Computed values

According to GGA-PBEsol, Au3TaTe4 in P-43m (temperature: 300) has a phonon thermal conductivity κ_ph in the best heat-conducting direction at 300 K (Boltzmann transport, PBEsol functional) of 2.23 W/m·K, a directionally averaged isotopically pure lattice thermal conductivity κ_lat at 300 K from the Boltzmann transport equation with the PBEsol functional of 2.24 W/m·K, a τ_4ph⁻¹/τ_tot⁻¹ of heat-carrying modes (300 K, BTE, PBEsol) of 21.8 %, a MFP above which phonons contribute half of κ_L at 300 K from the Boltzmann transport equation with PBEsol of 84.6 nm, a phonon thermal conductivity in the a direction at 300 K from the BTE with PBEsol force constants of 2.23 W/m·K and a κ_L along b at 300 K (BTE, PBEsol) of 2.23 W/m·K.

According to GGA-PBEsol, AuBeAgSiTe4 in I-4 (temperature: 300) has a phonon thermal conductivity κ_ph in the best heat-conducting direction at 300 K (Boltzmann transport, PBEsol functional) of 1.20 W/m·K, a directionally averaged isotopically pure lattice thermal conductivity κ_lat at 300 K from the Boltzmann transport equation with the PBEsol functional of 1.08 W/m·K, a τ_4ph⁻¹/τ_tot⁻¹ of heat-carrying modes (300 K, BTE, PBEsol) of 22.8 %, a MFP above which phonons contribute half of κ_L at 300 K from the Boltzmann transport equation with PBEsol of 33.8 nm, a phonon thermal conductivity in the a direction at 300 K from the BTE with PBEsol force constants of 1.20 W/m·K and a κ_L along b at 300 K (BTE, PBEsol) of 1.20 W/m·K.

According to GGA-PBEsol, HgP2 in Pna21 (temperature: 300) has a phonon thermal conductivity κ_ph in the best heat-conducting direction at 300 K (Boltzmann transport, PBEsol functional) of 3.53 W/m·K, a directionally averaged isotopically pure lattice thermal conductivity κ_lat at 300 K from the Boltzmann transport equation with the PBEsol functional of 3.00 W/m·K, a τ_4ph⁻¹/τ_tot⁻¹ of heat-carrying modes (300 K, BTE, PBEsol) of 15.1 %, a MFP above which phonons contribute half of κ_L at 300 K from the Boltzmann transport equation with PBEsol of 167.2 nm, a phonon thermal conductivity in the a direction at 300 K from the BTE with PBEsol force constants of 3.21 W/m·K and a κ_L along b at 300 K (BTE, PBEsol) of 2.21 W/m·K.

At the GGA-PBEsol level, Cu3TaTe4 in P-43m (temperature: 300) shows a phonon thermal conductivity κ_ph in the best heat-conducting direction at 300 K (Boltzmann transport, PBEsol functional) of 4.82 W/m·K, a directionally averaged isotopically pure lattice thermal conductivity κ_lat at 300 K from the Boltzmann transport equation with the PBEsol functional of 4.88 W/m·K, a τ_4ph⁻¹/τ_tot⁻¹ of heat-carrying modes (300 K, BTE, PBEsol) of 9.1 %, a MFP above which phonons contribute half of κ_L at 300 K from the Boltzmann transport equation with PBEsol of 82.9 nm, a phonon thermal conductivity in the a direction at 300 K from the BTE with PBEsol force constants of 4.82 W/m·K and a κ_L along b at 300 K (BTE, PBEsol) of 4.82 W/m·K.

At the GGA-PBEsol level, Ga12NiO19 in R-3 (temperature: 300) (remark: without scattering by spins) shows a phonon thermal conductivity κ_ph in the best heat-conducting direction at 300 K (Boltzmann transport, PBEsol functional) of 7.43 W/m·K, a directionally averaged isotopically pure lattice thermal conductivity κ_lat at 300 K from the Boltzmann transport equation with the PBEsol functional of 6.79 W/m·K, a phonon thermal conductivity in the a direction at 300 K from the BTE with PBEsol force constants of 6.43 W/m·K, a κ_L along b at 300 K (BTE, PBEsol) of 6.43 W/m·K and a c-axis lattice thermal conductivity at 300 K (BTE, PBEsol) of 7.43 W/m·K.

According to GGA-PBEsol, Cu2SiTe3 in Cc (temperature: 300) has a phonon thermal conductivity κ_ph in the best heat-conducting direction at 300 K (Boltzmann transport, PBEsol functional) of 7.69 W/m·K, a directionally averaged isotopically pure lattice thermal conductivity κ_lat at 300 K from the Boltzmann transport equation with the PBEsol functional of 7.47 W/m·K, a τ_4ph⁻¹/τ_tot⁻¹ of heat-carrying modes (300 K, BTE, PBEsol) of 14.8 %, a MFP above which phonons contribute half of κ_L at 300 K from the Boltzmann transport equation with PBEsol of 137.3 nm, a phonon thermal conductivity in the a direction at 300 K from the BTE with PBEsol force constants of 7.47 W/m·K and a κ_L along b at 300 K (BTE, PBEsol) of 7.15 W/m·K.

At the GGA-PBEsol level, WAl2O6 in P-31m (temperature: 300, grain: 20) shows a phonon thermal conductivity κ_ph in the best heat-conducting direction at 300 K (Boltzmann transport, PBEsol functional) of 25.43 W/m·K, a directionally averaged isotopically pure lattice thermal conductivity κ_lat at 300 K from the Boltzmann transport equation with the PBEsol functional of 23.04 W/m·K, a τ_4ph⁻¹/τ_tot⁻¹ of heat-carrying modes (300 K, BTE, PBEsol) of 2.4 %, a MFP above which phonons contribute half of κ_L at 300 K from the Boltzmann transport equation with PBEsol of 65.0 nm, a phonon thermal conductivity in the a direction at 300 K from the BTE with PBEsol force constants of 21.49 W/m·K and a κ_L along b at 300 K (BTE, PBEsol) of 21.49 W/m·K.